DFT results

Task: estimate the HISS+SOC result for Sc2YLaO6(010) surface in Pmn21 (11.5 Å film).
Answer: calculated band gap 5.42 eV

Q: What does hybrid DFT (HSE06) give for PrTlTe2 in R-3m?
A: The calculated band gap is 0.00 eV.

Task: estimate the HISS result for Au3RhHf2(110) surface in P4mm (9.8 Å film).
Answer: calculated band gap 0.00 eV

Task: estimate the DFT-PBEsol result for Be2Ru in P63/mmc.
Answer: calculated band gap 0.00 eV
When Be2Ru (phase not stated) is measured, the band gap is 0 eV (a metal, no gap).

Q: What does hybrid DFT (HSE06) give for a thin film exposing the (100) face of Al3Au3La (about 9 Å thick (on the ordered crystal's own axes))?
A: The calculated band gap is 0.00 eV.

Q: What does hybrid DFT (HSE06) give for the (100) surface of Nb5Bi in Cmmm (4.6 Å film)?
A: The calculated band gap is 0.00 eV.

Q: What does HSE12 give for ordered Mg0.4Zn0.6Te in I-4m2?
A: The calculated band gap is 2.72 eV.

Q: What does r2SCAN+D3(BJ) give for In2TeS in R3m?
A: The calculated band gap is 0.62 eV.